DFT results

When cubic BTO is calculated with PBEsol, the computed band gap is 1.73 eV. Experiment gives it a band gap of 3.41 eV (thermal gap from high-temperature equilibrium conductivity (above 600 C), conductivity minimum vs PO2).